Q: What does DFT-r2SCAN give for V₃PTe₃ in No. 176?
A: The heat of formation is -0.62 eV atom⁻¹.

Q: What does r²SCAN+rVV10 give for K₂NbTlPo₄ in No. 121?
A: The heat of formation is -0.55 eV atom⁻¹.

Task: estimate the DFT-r2SCAN result for the silver indium iodide AgInI₄ in No. 82.
Answer: heat of formation -0.55 eV atom⁻¹

Task: estimate the DFT-r2SCAN result for beta-NbH.
Answer: heat of formation -0.28 eV atom⁻¹

Q: What does DFT-r2SCAN give for Ca(BH4)2 in P-4m2?
A: The heat of formation is -0.39 eV atom⁻¹.

Q: What does r²SCAN+rVV10 give for wurtzite MgS in P63mc?
A: The heat of formation is -1.65 eV atom⁻¹.
When MgS (rock-salt, Fm-3m) is measured, the formation enthalpy is -351 kJ/mol (298 K).

Q: What does DFT-r2SCAN give for the strontium niobium nitride Sr₂NbN₃ in No. 15?
A: The heat of formation is -1.29 eV atom⁻¹.

Q: What does r²SCAN+U+rVV10 give for the manganese oxide Mn₂O₃ in No. 15?
A: The heat of formation is -1.98 eV atom⁻¹.
Experimentally, Mn2O3 (phase not stated) has a formation enthalpy of -959 kJ/mol (298 K).

Q: What does DFT-PBE give for LiBeBO3 in P-1?
A: The heat of formation is -2.50 eV atom⁻¹.

Q: What does DFT-r2SCAN give for the rhenium manganese nickel silicide Re₂MnNiSi₂ in No. 40?
A: The heat of formation is -0.21 eV atom⁻¹.

Q: What does DFT-PBE give for YCuAsH in No. 156?
A: The heat of formation is -0.77 eV atom⁻¹.

Q: What does HSEsol give for the cesium copper titanium sulfide Cs₂Cu₂TiS₄ in No. 132?
A: The heat of formation is -1.24 eV atom⁻¹.

Task: estimate the DFT-r2SCAN result for ramsdellite TiO2 in Pnma.
Answer: heat of formation -3.27 eV atom⁻¹
When TiO2 (phase not stated) is measured, the formation enthalpy is -944.7 kJ/mol, or -3.264 eV/atom (298 K).

Task: estimate the DFT-r2SCAN result for rorisite (CaClF) in P4/nmm.
Answer: heat of formation -3.52 eV atom⁻¹

Task: estimate the r²SCAN+rVV10 result for Li2BeGeO4 in Pc.
Answer: heat of formation -2.41 eV atom⁻¹

Q: What does r²SCAN+rVV10 give for Cs4IrO4 in C2/m?
A: The heat of formation is -1.40 eV atom⁻¹.

Task: estimate the DFT-r2SCAN result for the cesium thulium zinc selenide CsTmZnSe₃ in No. 63.
Answer: heat of formation -1.66 eV atom⁻¹

Q: What does r²SCAN+U give for VOF₂ in No. 80?
A: The heat of formation is -2.86 eV atom⁻¹.

Task: estimate the DFT-r2SCAN result for the yttrium chromium germanide YCr₂Ge₂ in No. 139.
Answer: heat of formation -0.52 eV atom⁻¹

Q: What does r²SCAN+U give for tetragonal LaVO₄ in No. 141?
A: The heat of formation is -3.21 eV atom⁻¹.

Task: estimate the DFT-r2SCAN result for the barium chromium arsenide BaCrAs in No. 129.
Answer: heat of formation -0.77 eV atom⁻¹

Q: What does DFT-r2SCAN give for the gadolinium palladium antimonide GdPd₂Sb in No. 225?
A: The heat of formation is -0.86 eV atom⁻¹.

Q: What does DFT-r2SCAN give for the Ta-Os-Ga compound Ta₂Os₂Ga in No. 166?
A: The heat of formation is -0.33 eV atom⁻¹.

Task: estimate the DFT-r2SCAN result for Li3Mn2Nb3O12 in R3.
Answer: heat of formation -2.57 eV atom⁻¹